DFT-r2SCAN predicts that Pb<sub>8</sub>Sn<sub>2</sub>Se<sub>3</sub>S<sub>3</sub>Te<sub>4</sub> (No. 38) has an average bond length from S to its 6 closest atoms of 3.090 Å.

DFT-PBEsol gives Pb<sub>8</sub>Se<sub>3</sub>S<sub>3</sub> (No. 12) an average bond length from S to its 6 closest atoms of 2.932 Å and an average bond length from Se to its 6 closest atoms of 3.021 Å.

DFT-PBEsol gives La<sub>8</sub>Pd<sub>2</sub>Se<sub>2</sub>SO<sub>3</sub> (No. 12) an average bond length from S to its 6 closest atoms of 2.788 Å and an average bond length from O to its 6 closest atoms of 2.658 Å.

DFT-HSE06 gives Pb3SeSTe (C2/c) an average bond length from S to its 6 closest atoms of 3.045 Å and an average bond length from Se to its 6 closest atoms of 3.108 Å.